Calculated properties

According to HSE06-D3(BJ)//r2SCAN+rVV10, the reaction O-H* + Si2Cl6 → O-SiCl3* + SiHCl3 on methylated a-SiO2 representing SiOCH, with surface densities of 2.8 nm⁻² for Si-CH3 and 1.4 nm⁻² for OH (slab cell with a surface area of 1.45 nm²) (remark: not checked against measurements; one patch of a glass that a learned potential made; the slab may have a lower form) has a reaction energy from the separated reactants to the adsorbed products of -2.11 eV, a net reaction energy with reactants and products at infinite separation of -1.41 eV and a ΔE_des (gaseous product) of 0.69 eV. At the RPBE//rev-vdW-DF2 level, the surface reaction SiH2N(CH3)2_ads → N(CH3)2_ads + SiH2_ads over Mo(321) (remark: not checked against measurements) shows a reaction energy for separately adsorbed reactants and products of -0.88 eV. According to optB88-vdW//rev-vdW-DF2, CH2C(O)CHNCH(ads) → CH2C(O)CHNC(ads) + H(ads) on the Cu(111) surface (remark: not checked against measurements) has a reaction energy for separately adsorbed reactants and products of 0.21 eV. According to optB88-vdW//rev-vdW-DF2, H atom transfer from adsorbed CHC to the Si-terminated Mo3Si(110) surface, leaving C2* (remark: not checked against measurements) has a reaction energy for separately adsorbed reactants and products of 0.56 eV. At the rev-vdW-DF2 level, CH2C(O)CHC(CH2)O* → CH2C(O)CHC(CH)O* + H* on Ru(0001) precovered with 3.9 CO/nm² (lateral cell area: 1.02 nm²) (remark: not checked against measurements) shows a reaction energy for separately adsorbed reactants and products of 0.49 eV. At the optB88-vdW//r2SCAN+rVV10 level, the reaction HfCp(NMe2)3 → C11H22HfN3* + H* (by C-H scission; HfCp(NMe2)3 = (cyclopentadienyl)tris(dimethylamido)hafnium) at a full inhibitor layer of HCOOH (bound by HCOOH → CHO2* + ½ H2; 7.4 per nm²), less one molecule per cell, on bare W(110) surface (slab cell with a surface area of 1.48 nm²) (remark: not checked against measurements; a product has no bond to the surface, and might desorb) shows a reaction energy from the separated reactants to the adsorbed products of -0.27 eV. According to rev-vdW-DF2//r2SCAN+rVV10, the reaction O-H* + Ru(chd)(CO)3 → O-Ru(CO)3(chd·H)* (Ru(chd)(CO)3 = tricarbonyl(1,3-cyclohexadiene)ruthenium) on amorphous Ta2O5 with 4.7 OH per nm² (1.27 nm² cell) (remark: not checked against measurements; one patch of a glass that a learned potential made; other bonds change too; the slab has a lower form) has a reaction energy from the separated reactants to the adsorbed products of -0.50 eV. According to optB88-vdW//rev-vdW-DF2, the elementary step AlH2(CH2CHCH2)* → AlH(CH2CHCH2)* + H* at the Al/Ni-terminated (110) surface of NiAl (remark: this method puts whole depositions too far uphill) has a reaction energy for separately adsorbed reactants and products of -0.07 eV. According to RPBE//r2SCAN+rVV10, the reaction Cl* + H* → HCl (ligand's removal by adsorbed hydrogen; following HCl → Cl* + H*) on bare Rh(111) (0.99 nm² cell) (remark: not checked against measurements; its electronic state is in doubt; r2SCAN+rVV10's magnetism here may be an artefact) has an E_rxn to fully separated products of 1.08 eV, a reaction energy to the adsorbed products, before desorption of 1.26 eV and a desorption energy of the volatile product of -0.18 eV. At the rev-vdW-DF2//r2SCAN+rVV10 level, the reaction Cl* + H* → HCl(g) (recombinative desorption) at the two atoms of one dimer (Si-Cl and Ge-H) on otherwise clean Si(001)-2×1 (2.36 nm² cell) (remark: not checked against measurements) shows an E_rxn to fully separated products of 2.16 eV. According to ωB97M-V//r2SCAN+rVV10, the etch step F2(g) → F (on a further Si and a further Si) + F (on a further Si), with the surface's Si-Si parted (the first reaction of F2 near the Si-Ge back bond of (*Ge)2(*SiH)SiH; Ge in place of two of the site's Si neighbours) on Si(100) 2×1 with both atoms of every dimer bearing one H (A = 1.18 nm² per surface cell) (remark: not checked against measurements) has an energy of the product relative to the separated reactants of -5.75 eV. At the RPBE//rev-vdW-DF2 level, the CO(a) → C(a) + O(a) step on a Mo5Si3(110) slab with Si termination (remark: not checked against measurements) shows a reaction energy for separately adsorbed reactants and products of 0.20 eV. According to optB88-vdW//rev-vdW-DF2, the elementary step SiH2Cl2* → SiH2Cl* + Cl* over the silicon-terminated (021) facet of C49-phase TiSi2 (axis convention a < c < b) (remark: not checked against measurements) has a reaction energy for separately adsorbed reactants and products of -1.19 eV. According to rev-vdW-DF2//r2SCAN+rVV10, the reaction O-H* + HfCp2Cl2 → O-Hf(C5H5)Cl2* + CpH (HfCp2Cl2 = dichlorobis(cyclopentadienyl)hafnium) at a full inhibitor layer of aniline (bound by aniline + OH* → C6H6N* + H2O; 4.2 per nm²), less one molecule per cell, on amorphous HfO2 with 6.7 OH per 100 Å² of surface (slab cell with a surface area of 1.19 nm²) (remark: not checked against measurements; one patch of a glass that a learned potential made; other bonds change too) has a reaction energy from the separated reactants to the adsorbed products of 0.20 eV and a net reaction energy with reactants and products at infinite separation of 0.27 eV. At the rev-vdW-DF2//r2SCAN+rVV10 level, the reaction Cl* + H* → HCl(g) (recombinative desorption) at the two atoms of one dimer (Si-Cl and Si-H) on otherwise clean Si(001)-2×1 with one Sn atom in the nearest like top site not bonded to the site (lateral cell area of 2.36 nm²) (remark: not checked against measurements) shows an E_rxn to fully separated products of 2.63 eV. According to r2SCAN+rVV10//rev-vdW-DF2, H atom transfer from adsorbed SiH2N(CH3)2 to the Si-terminated NiSi2(111) surface, leaving SiHN(CH3)2* (remark: not checked against measurements) has a reaction energy for separately adsorbed reactants and products of -0.23 eV.